crystal  space group  functional  remark  calculated band gap [eV]
Ca3CeTh2P6  C2/m  DFT-HSE06  -  0.95
AsTe  I4/mmm  DFT-HSE06  -  0.00
RaGeTeO6  P-6c2  DFT-HSE06  -  4.68
BaSrLa2Se4  P2/m  DFT-HSE06  -  0.00
Cs4Dy3HoSe8  R-3m  DFT-HSE06  4f levels left out  2.56
sodium copper magnesium bromide (Na₂CuMgBr₅)  Cmc2₁, No. 36  DFT-HSE06  -  3.36
Ta₂TeSe₂  C2/m, No. 12  r2SCAN+rVV10  -  0.00
europium ruthenium oxide (Eu₂Ru₂O₇)  Fd3̄m, No. 227  DFT-HSE06  -  1.38